Calculated properties

compound  case  method  force pulling the P back (at 127.93 fs) [eV/Å]
bare InP(110)  recoil ejection of P from the surface, kick 50° from the outward normal at a random open azimuth to the P atom, which has 3 P-In bonds to the surface and lies 0.01 Å below the highest atom, 1.47 nm² cell at 0 K, one trajectory after a recoil of 6.967 eV  r2SCAN molecular dynamics  0.33